DFT results

With rev-vdW-DF2//r2SCAN+rVV10, we obtain for the reaction [C4H9O3P]H* + HfCl4 → [C4H9O3P]HfCl3* + HCl at a full inhibitor layer of butylphosphonic acid (bound by BuPO3H2 → PC4H10O3* + ½ H2; 5.9 per nm²), less one molecule per cell, on bare Mo(110) (1.54 nm² cell) (remark: not checked against measurements; a higher saddle may lie on the way; a lower path may exist; the reference layer relaxed to a lower form) a transition-state energy (relative to the separated reactants) of 2.16 eV and an activation barrier (from the adsorbed state) of 2.50 eV.
With ωB97X-D3(BJ), we obtain for gaseous RuO2⁻ (doublet, anion of: ruthenium dioxide) a harmonic wavenumber (mode 1 of 3 in ascending order) of 179 cm-1, a harmonic wavenumber (mode 2 of 3 in ascending order) of 921 cm-1 and a harmonic wavenumber (mode 3 of 3 in ascending order) of 972 cm-1.
With r2SCAN, we obtain for an O atom (bonded to 2 In, 1 Ga and 1 Zn at 1.87 to 2.39 Å) in InGaZnO4 (amorphous, low density, 4.75 g/cm³) (defect-free, quenched sample 7) (remark: such values missed their lab check; a learned potential made the glass) a quadrupole coupling C_Q of ¹⁷O of 4.32 MHz and a field-gradient asymmetry η of 0.50.
With RPBE ΔSCF on r2SCAN+rVV10 geometries, we obtain for a W atom (in Cl3OW; bonded to O and 3 Cl, and to 2 Ir of the surface) of reacted WOCl4 (split into Cl3OW (on Ir) and Cl (on Ir)) on bare Ir(111) (coverage 0.98 per nm²) (remark: its lab check passed, but had no case like this; its calibration, in a metal, may not carry over; other products may be lower; less sure for a transition metal in a compound) a core-level W 4f7/2 binding energy (from the Fermi level, calibrated to one measured line) of 32.86 eV.
Calculations on a vanadium substitutional on Hf in m-HfO2 (net spin 2 μB at charge -1 and 3 μB at charge -2) with HISS yield a mass-weighted displacement ΔQ between the charge states (-1/-2) of 2.06 amu^½ Å and a largest displacement of an atom between the charge states (-1/-2) of 0.21 Å.
With B3LYP-D4/C-PCM with no outer waters, we obtain for aqueous [Co(NH3)5(H2O)]³⁺ (octahedral, singlet) a highest harmonic wavenumber of 3788 cm-1.
Calculations on MoCl5 adsorbed on a full inhibitor layer of methanethiol (bound by MeSH + OH* → CH3S* + H2O; 4.5 per nm²) on amorphous Al2O3 film surface with an areal OH density of 7.2/nm² (1.11 nm² cell) with transition-state theory on optB88-vdW//r2SCAN+rVV10 (remark: not checked against measurements; one patch of a glass that a learned potential made; the slab has a lower form; with estimated vibrations) yield a Arrhenius activation energy of molecular desorption (400 °C) of 1.54 eV, a log10 of the rate constant of molecular desorption in s⁻¹ (250 °C) of 4.6, a log10 of the rate constant of molecular desorption in s⁻¹ (400 °C) of 7.9 and a log10 of the rate constant of molecular desorption in s⁻¹ (550 °C) of 10.0.
Calculations on Si3Ge (P-4m2) doped with boron to 3.8×10²⁰ cm⁻³ (3.12% of the germanium sites) (ordered alloy, periodic array of neutral dopants, at the undoped r2SCAN lattice, no spin-orbit coupling) with r2SCAN (remark: not checked against measurements) yield a number of free holes per dopant of 1.